First-principles data

At the PBE0 level, a substitutional boron impurity at the carbon site (B_C) (site 2 of 2) in SnC₃O₈ (C2) (1 in 6) shows a calculated max. energy gap near E_F of 3.792 eV, a calculated HOMO-LUMO gap of 0.000 eV, a total magnetic moment per cell of 1 Bohr magnetons and a largest atomic spin magnetic moment of 0.170 Bohr magnetons. At the DFT (PBEsol) level, CoW (112̄0) (P6̄m2) (5.4 Å film) shows a DOS within ~0.2 eV of E_F of 1.115 states/eV per atom, a spin polarization near the Fermi level of -9.20 % and a largest atomic spin magnetic moment of 0.736 Bohr magnetons. According to hybrid DFT (HSE06), InScYN₃ (010) (Imm2) (7.1 Å film) has a calculated direct gap E_g,dir of 2.540 eV. At the DFT (PBE) level, TiSiC₂ (112̄0) (P6₃mc) (8.0 Å film) shows a mean NN distance of 1.888 Å, a separation of the film's two opposite outermost atomic planes of 6.587 Å and a separation of the closest pair of atoms of 1.788 Å. According to DFT (r2SCAN), Co₂LaGe (112̄0) (R3̄m) (8.1 Å film) has a surface energy per unit area of 1.43 J m-2. At the DFT (PBEsol) level, CuNaSe (100) (P4/nmm) (8.1 Å film) shows an EA of 3.17 eV. According to DFT (PBE), ZnLi₂OSe (P4/mmm) has a cell parameter a of 3.977 Å and a unit cell dimension c of 4.067 Å. At the PBE+D3 level, AlInHgTe₄ (I4̄) shows a calculated max. energy gap near E_F of 1.056 eV and a calculated HOMO-LUMO gap of 1.056 eV.